[HSE06] rocksalt MgO, (N_O–Na_Mg) defect complex, charge 0, spin 1, about C2v symmetry, nucleus: Mg with 5 O at 1.99 to 2.09 Å and 1 N at 2.19 Å, 2.19 Å from the atom with the most spin (remark: the isotropic part lacks core polarization): A_iso(²⁵Mg) = 0.63 MHz, anisotropic ²⁵Mg hyperfine coupling constant b (A∥ = a + 2b) = -0.95 MHz
[HSE06] ferroelectric orthorhombic HfO2, (Mg_Hf–Mg_Hf) defect complex, charge -1, spin 1/2, about C1 symmetry, nucleus: Mg with 7 O at 1.95 to 2.35 Å, part of the defect, 2.06 Å from the atom with the most spin (remark: this charge is never the stable one; the electron may be partly the host's own; the isotropic part lacks core polarization): A_iso(²⁵Mg) = 1.00 MHz, anisotropic ²⁵Mg hyperfine coupling constant b (A∥ = a + 2b) = -0.30 MHz